Compound; Symmetry; Case; Theory; Remark; Result
FeSc3C4(001); Immm, No. 71; slab: large; RPBE; -; DFT (RPBE) adsorption energy for H* -0.65 eV
ThPd5Cd2; P4/mmm; (114) surface; RPBE; -; DFT (RPBE) adsorption energy for H* -0.43 eV
Ga2Mg4N; I41/amd, No. 141; -; RPBE; −0.21 eV on another face; DFT (RPBE) adsorption energy for H* -0.42 eV
Zn3Ni2Ca6As6(0001); P-62m, No. 189; -; RPBE; relaxed again to a volume 9% larger than its try's; DFT (RPBE) adsorption energy for H* -0.88 eV
Al2CuRh(010); Cmme, No. 67; -; RPBE; -; DFT (RPBE) adsorption energy for H* -0.07 eV
ZnW3Zr(001); P4/nmm, No. 129; -; RPBE; -; "DFT (RPBE) adsorption energy for H* 0.07 eV; DFT (RPBE) adsorption energy for N* -0.57 eV; ΔE_H* − ΔE_N* (RPBE) 0.64 eV"
hexagonal WC; P-6m2; (10-10) surface; RPBE; -; DFT (RPBE) adsorption energy for H* -1.35 eV
Bi29In31O(001); Cm, No. 8; -; RPBE; -; "DFT (RPBE) adsorption energy for H* -0.38 eV; OH adsorption energy (RPBE) 0.07 eV; RPBE ΔΔE_ads (H − OH) -0.45 eV"